PET-OMAD-S (machine-learned potential) predicts that monoclinic ordered In0.5Ga0.5Sb (Cm) has a formation energy of -0.1 eV/atom.
MACE-MPA-0+D3(BJ) (machine-learned potential) gives orthorhombic ordered In0.5Al0.5N (Pmn21) a shear modulus (Hill average) of 71.68 GPa and a Young's modulus (Hill average) of 185.0 GPa.
PBEsol predicts that the (100) surface of Ga2AlNAs2 (I-4m2) (7.5 Å film) has a surface energy of 0.6 J/m2.
PET-OMAD-S (machine-learned potential) gives hexagonal SrZn3Cu2 (P6/mmm) an elastic constant C44 of 43.35 GPa, a highest zone-centre vibration of the computed cell of 218.2 cm⁻¹, an energy of mixing from SrCu5 and SrZn5 in the P6/mmm structure of -28.51 meV/atom, a Poisson's ratio (Hill average) of 0.298, a longitudinal speed of sound in a polycrystal of 4.226 km/s and a transverse speed of sound in a polycrystal of 2.268 km/s.
revPBE predicts that tetragonal B2Te5(100) surface (I4/m) (3.8 Å thick film) (remark: doubtful: the cell's symmetry or starting geometry may have kept it from a lower structure) has a work function of 5.1 eV.
PBE predicts that FeCoPd2 (Pmmm) has a density of states within about 0.4 eV of the Fermi level of 0.973 states/eV per atom, a spin polarisation near the Fermi level of -67.46 % and a largest spin moment on one atom of 3.080 μB.
PET-OMAD-S (machine-learned potential) gives rhombohedral Ta2NbN3 (R32) a transverse speed of sound in a polycrystal of 3.906 km/s and an elastic Debye temperature of 586.0 K.
PET-OMat-S (machine-learned potential) gives Ni substituting for Co in CoB (Pnma) (1 in 16) a substitution energy of 0.2 eV.
PBE predicts that tetragonal MnReNi4In2 (P4/mmm) has a volume of 14 Å³/atom.
MS2 gives Nb substituting for Ta in ZrTaCN (R3m) (under +4.5% of biaxial strain in the (0001) plane, 25% Nb) a density of states within about 0.4 eV of the Fermi level of 0.339 states/eV per atom.
rVV10 gives tetragonal niobium mononitride(110) surface (I41md) (7.1 Å thick film) an electron affinity of 3.1 eV.
r²SCAN predicts that a neutral missing I atom (v(I)) in a sheet of magnesium diiodide (iodine-rich, 36 atoms/cell) (remark: doubtful: it includes the strain energy of another functional's geometry) has a formation energy of 3.6 eV.
PET-OMat-S (machine-learned potential) gives the (101) surface of RuSn2 (I4/mcm) (4.2 Å film) a surface energy of 0.8 J/m2.
LDA predicts that the (110) surface of Mg2SSe (P4/mmm) (5.3 Å film) (remark: doubtful: it includes the strain energy of another functional's geometry) has a surface energy of 0.5 J/m2.
PBE predicts that a Ta-on-Zr substitution (Ta(Zr)) in trigonal Hf2ZrBC2 (P3m1) (substitution level 1/4) has a lattice constant a of 3.299 Å, a lattice constant c of 8.269 Å, a mean distance from the doped site to its 6 nearest neighbours of 2.317 Å and a change in volume per atom of -1.587 %.
LDA gives Ca4Te3Se (Pm-3m) a formation energy of -1.8 eV/atom.
PBE+D3 gives fluorite magnesium difluoride a highest zone-centre vibration of the computed cell of 459.9 cm⁻¹.
r²SCAN gives a Cr-on-Ni substitution (Cr(Ni)) in tetragonal nickel cobalt sulphide (I41/amd) (substitution level 1/4) a density of states within about 0.4 eV of the Fermi level of 0.477 states/eV per atom, a spin polarisation near the Fermi level of 12.31 %, a net spin moment of the cell of 2.736 μB and a largest spin moment on one atom of 2.698 μB.
LDA gives neutral Cu on the Tl site (Cu(Tl)) in tetragonal Cu2TlTe2 (I4/mmm) (25-atom supercell) a density of states within about 0.4 eV of the Fermi level of 0.365 states/eV per atom.
PET-OMAD-S (machine-learned potential) predicts that GaAl2In2Sb5 (Cm) has a formation energy of -0.1 eV/atom.
PET-OMat-S (machine-learned potential) gives rhombohedral aluminium sulphide (R-3c) a formation energy of -1.0 eV/atom. Measurements on Al2S3 (P61) find a formation enthalpy of -172.9 kcal/mol (298 K, combustion microbomb calorimetry).
PW91 gives an Al-on-Si substitution (Al(Si)) (site 2 of 2) in trigonal SnSi2Ge3 (P3m1) (substitution level 1/8) a density of states within about 0.4 eV of the Fermi level of 0.116 states/eV per atom.
PBE+D3 gives a neutral missing Ge atom (v(Ge)) in rhombohedral ordered Si1.5Ge1.5N4 (R3) (28-atom supercell) a net spin moment of the cell of 4.001 μB and a largest spin moment on one atom of 0.506 μB.
PBEsol gives a Ca-on-K substitution (Ca(K)) in alpha-potassium hydrogen fluoride (substitution level 1/8) a substitution energy of 1.0 eV.